Simulation summary

beta-silicon nitride in #176, C-for-Si substitution adjacent to H at an interstitial site, total magnetic moment 0 μB for q = -1 and 1 μB for q = -2 by DD-r2SCAN (remark: it has rearranged away from the named sites; one charge is never the lowest (negative U); such values missed their lab check) → relaxation energy (charge -1, from the geometry of charge -2) 2.07 eV
IGZO in #10, S-for-O substitution, cation-ordered cell, O site with 3 In + 1 Zn neighbours and average bond length 2.12 Å, M = 0 μB at charge +4, M = 1 μB at charge +3 by DD-r2SCAN (remark: it has rearranged away from the named sites; one charge is never the lowest (negative U); an unsure charge correction; such values missed their lab check) → relaxation energy (charge +4, from the geometry of charge +3) 2.93 eV, Huang Rhys factor (charge +4, from the geometry of charge +3) 64, effective phonon energy (charge +4, along the +4/+3 configuration coordinate) 44 meV, effective phonon energy (charge +3, along the +4/+3 configuration coordinate) 22 meV
monoclinic HfO2 in P21/c, interstitial H next to interstitial N, net spin 1 μB at charge +1 and 0 μB at charge 0, in a metastable form at charge +1 by r2SCAN (remark: one charge is never the lowest (negative U); from an extrapolated curve; such values missed their lab check) → relaxation energy (charge +1, from the geometry of charge 0) 1.07 eV, Huang Rhys factor (charge +1, from the geometry of charge 0) 38
alpha-quartz SiO2 in P3221, P on Si's site next to a vacancy of O, net spin 1 μB at charge +2 and 0 μB at charge +1, in a metastable form at charge +1 by HISS (remark: such values missed their lab check) → relaxation energy (charge +2, from the geometry of charge +1) 1.86 eV, Huang Rhys factor (charge +2, from the geometry of charge +1) 35, effective phonon energy (charge +2, along the +2/+1 configuration coordinate) 47 meV, relaxation energy (charge +1, from the geometry of charge +2) 2.09 eV, Huang Rhys factor (charge +1, from the geometry of charge +2) 36, effective phonon energy (charge +1, along the +2/+1 configuration coordinate) 52 meV
4H-silicon carbide in #186, As-for-Si substitution adjacent to a C-site vacancy, C(h) and Si(h) sites, M = 0 μB (q = +1) and 1 μB (q = 0) by HISS (remark: such values missed their lab check) → relaxation energy (charge +1, from the geometry of charge 0) 0.60 eV, Huang Rhys factor (charge +1, from the geometry of charge 0) 15, effective phonon energy (charge +1, along the +1/0 configuration coordinate) 35 meV, relaxation energy (charge 0, from the geometry of charge +1) 0.66 eV, Huang Rhys factor (charge 0, from the geometry of charge +1) 15, effective phonon energy (charge 0, along the +1/0 configuration coordinate) 38 meV
wurtzite gallium nitride in #186, F at an interstitial site, total magnetic moment 0 μB for q = +1 and 1 μB for q = 0 by HISS (remark: a lower electronic state was found; one charge is never the lowest (negative U); from an extrapolated curve; such values missed their lab check) → relaxation energy (charge 0, from the geometry of charge +1) 4.48 eV
alpha-alumina, Se-for-O substitution, total magnetic moment 0 μB for q = +4 and 1 μB for q = +3 by DD-r2SCAN (remark: it has rearranged away from the named sites; one charge is never the lowest (negative U); an unsure charge correction; such values missed their lab check) → relaxation energy (charge +4, from the geometry of charge +3) 2.31 eV, Huang Rhys factor (charge +4, from the geometry of charge +3) 46, effective phonon energy (charge +4, along the +4/+3 configuration coordinate) 46 meV, relaxation energy (charge +3, from the geometry of charge +4) 2.13 eV, Huang Rhys factor (charge +3, from the geometry of charge +4) 50, effective phonon energy (charge +3, along the +4/+3 configuration coordinate) 38 meV
diamond cubic silicon, Re at an interstitial site, total magnetic moment 0 μB for q = +1 and 1 μB for q = 0 by HSE06 (remark: such values missed their lab check) → relaxation energy (charge +1, from the geometry of charge 0) 0.02 eV, Huang Rhys factor (charge +1, from the geometry of charge 0) 0.72, effective phonon energy (charge +1, along the +1/0 configuration coordinate) 30 meV, relaxation energy (charge 0, from the geometry of charge +1) 0.02 eV, Huang Rhys factor (charge 0, from the geometry of charge +1) 0.71, effective phonon energy (charge 0, along the +1/0 configuration coordinate) 30 meV
wurtzite aluminum nitride, Al-site vacancy, total magnetic moment 3 μB for q = 0 and 2 μB for q = -1 by DD-r2SCAN (remark: such values missed their lab check) → relaxation energy (charge 0, from the geometry of charge -1) 0.71 eV, Huang Rhys factor (charge 0, from the geometry of charge -1) 11, effective phonon energy (charge 0, along the 0/-1 configuration coordinate) 57 meV, relaxation energy (charge -1, from the geometry of charge 0) 0.71 eV, Huang Rhys factor (charge -1, from the geometry of charge 0) 10, effective phonon energy (charge -1, along the 0/-1 configuration coordinate) 60 meV
zinc-blende SiGe in #216, B-for-Si substitution adjacent to a Ge-site vacancy, ordered compound, not a random alloy, M$_{tot}$(q = -1) = 0 μB, M$_{tot}$(q = -2) = 1 μB by HSE06 (remark: the same atoms are lower as another defect; the spin is unsure; the pair isn't bound at some charges; such values missed their lab check) → relaxation energy (charge -1, from the geometry of charge -2) 0.22 eV, Huang Rhys factor (charge -1, from the geometry of charge -2) 17, effective phonon energy (charge -1, along the -1/-2 configuration coordinate) 13 meV, relaxation energy (charge -2, from the geometry of charge -1) 0.15 eV, Huang Rhys factor (charge -2, from the geometry of charge -1) 17, effective phonon energy (charge -2, along the -1/-2 configuration coordinate) 9 meV
β-Ga2O3 in C2/m, Hg on Ga's site, on the Ga site with 6 O neighbours at a mean 2.00 Å, net spin 1 μB at charge 0 and 0 μB at charge -1 by DD-r2SCAN (remark: such values missed their lab check) → relaxation energy (charge 0, from the geometry of charge -1) 0.99 eV, Huang Rhys factor (charge 0, from the geometry of charge -1) 30, effective phonon energy (charge 0, along the 0/-1 configuration coordinate) 26 meV, relaxation energy (charge -1, from the geometry of charge 0) 1.12 eV, Huang Rhys factor (charge -1, from the geometry of charge 0) 36, effective phonon energy (charge -1, along the 0/-1 configuration coordinate) 26 meV